Formula  Method  Remark  Static relative permittivity
amorphous Zn45Ge30W20Ga5 oxide  r²SCAN  a learned potential made the glass  10.0
a-Ge40S36Se24  r²SCAN  a learned potential made the glass  11.7
a-Si0.8Ca0.15Al0.05O0.376N0.966  r²SCAN  a learned potential made the glass  9.32
a-P5S60Se35  r²SCAN  a learned potential made the glass  5.74
amorphous 29Al2O3-38.7SiO2-32.3MgO (mol%)  r²SCAN  a learned potential made the glass  7.43
amorphous 66.7La2O3-33.3TiO2 (mol%)  r²SCAN  a learned potential made the glass  24.5
a-Sb28Ge14Se58  r²SCAN  a learned potential made the glass  20.2
amorphous 81TiO2-19BaO (mol%)  r²SCAN  a learned potential made the glass  23.7
a-As20Ge14Se66  r²SCAN  a learned potential made the glass  9.06
a-Si0.57Al0.3Y0.13O0.714N0.714  r²SCAN  a learned potential made the glass  10.0
amorphous Si65B35 oxynitride with 50% N  r²SCAN  a learned potential made the glass  5.35
amorphous Si75Al25 oxide  r²SCAN  a learned potential made the glass  4.45